formula & symmetry & case & theory & remark & result \\
\hline
SiI3F & No. 62 & P = 4.5 GPa & rVV10 & doubtful & harmonic mean of the directional hole effective masses 0.719 m0 \\
niobium(V) oxide (Nb2O5) & No. 51 & ε_biax = +1% in the (001) plane & PBEsol & - & harmonic mean of the directional hole effective masses 1.777 m0; strain energy per atom 3.011 meV atom⁻¹; mean in-plane stress (negative in compression) 4.213 GPa \\
lithium disulfide (LiS) & No. 194 & +4.5% (0001) biaxial strain, out-of-plane dimension fixed & MS-PBEl & - & harmonic mean of the directional hole effective masses 1.024 m0; strain energy per atom 17.31 meV atom⁻¹; mean in-plane stress (negative in compression) 3.417 GPa \\
Li2SnGeS4 & No. 8 & ε_biax = -1.5% in the (100) plane & r2SCAN & doubtful & harmonic mean of the directional hole effective masses 0.636 m0 \\
Ga2Al8P4Sb5As & No. 5 & - & PBEsol & - & harmonic mean of the directional hole effective masses 0.200 m0 \\
n-decane (C10H22) & - & - & r2SCAN+D3(BJ) & doubtful & harmonic mean of the directional hole effective masses 2.716 m0 \\
MgCu2SiS4 & No. 31 & ε_biax = +1% in the (001) plane & r2SCAN & - & harmonic mean of the directional hole effective masses 0.934 m0 \\
ZnN2O6 & Pa-3 & - & PBEsol & - & harmonic mean of the directional hole effective masses 3.445 m0 \\
LuScGa2O6 & No. 147 & - & PBEsol & - & harmonic mean of the directional hole effective masses 1.552 m0 \\
Mg2LaTaO6 & No. 148 & uniaxially strained by +2% along [11-20] & PBEsol & doubtful & harmonic mean of the directional hole effective masses 2.520 m0 \\
Ba2MgHgO4 & No. 10 & - & LDA+U & doubtful & harmonic mean of the directional hole effective masses 1.320 m0 \\
MgMnSe2 & No. 115 & ε_biax = -1% in the (001) plane & PBEsol & - & harmonic mean of the directional hole effective masses 0.344 m0; maximum site-projected spin moment 4.275 μB; MAE (positive for easy axis) 0.023 meV atom⁻¹; magnetocrystalline anisotropy energy density (positive for an easy axis) 0.147 MJ/m³; μ_orb of the most magnetic element 0.012 μB; strain energy per atom 0.707 meV atom⁻¹ \\